Computed values

Within r2SCAN+U, Li2SnMoO6 (R3, rhombohedral) is found to have a total magnetic moment per atom of 0.00 μ_B/atom.
Hf2ZrB4 (Immm, orthorhombic) was studied in DFT (r2SCAN), where its total magnetic moment per atom equals 0.00 μ_B/atom.
La3Cu3BiSb3 (R3c, rhombohedral) was studied in hybrid DFT (HSE06), where its total magnetic moment per atom equals 0.00 μ_B/atom.
Within DFT (r2SCAN), BaIrAl4Si2 (P4/mmm, tetragonal) is found to have a total magnetic moment per atom of 0.00 μ_B/atom.
Within DFT (r2SCAN), La2NiOs3 (R-3m, rhombohedral) is found to have a total magnetic moment per atom of 0.00 μ_B/atom.
Within DFT (r2SCAN), LiCuAl4 (I4/mmm, tetragonal) is found to have a total magnetic moment per atom of 0.00 μ_B/atom.
TaOBr3 (P42/mnm) was studied in r2SCAN+rVV10, where its total magnetic moment per atom equals 0.00 μ_B/atom.
Within DFT (r2SCAN), NaGaTe2 (Cmc2_1, orthorhombic) is found to have a total magnetic moment per atom of 0.00 μ_B/atom.
CoAl6 (Cmcm, orthorhombic) was studied in DFT (r2SCAN), where its total magnetic moment per atom equals 0.00 μ_B/atom.
BaTa2Si4O14 (Cmm2, orthorhombic) was studied in DFT (r2SCAN), where its total magnetic moment per atom equals 0.00 μ_B/atom.
Within DFT (r2SCAN), Fe3Ni2Pt6Sn2 (I-43m) is found to have a total magnetic moment per atom of 0.88 μ_B/atom.
Within hybrid DFT (HSE06), AuGaO2 (R-3m, rhombohedral) is found to have a total magnetic moment per atom of 0.00 μ_B/atom.